Computed values

At the ωB97X-D3(BJ) level, gaseous CFClI2⁺ (doublet, rearranged, cation of: chlorofluorodiiodomethane) shows a Hirshfeld charge on the C atom of 0.06 e, a Hirshfeld charge on the F atom of -0.01 e, a Hirshfeld charge on the Cl atom of 0.11 e, a Hirshfeld charge on each I atom of 0.42 e, a Hirshfeld spin population on the C atom of 0.02 and a Hirshfeld spin population on the F atom of 0.00.